Computed values

L10 FeNi (space group P4/mmm, no. 123) | PBEsol (remark: doubtful: the cell and its end members may not have kept one structure) | ΔE_mix vs. Fm-3m Fe and Fm-3m Ni -84.43 meV per atom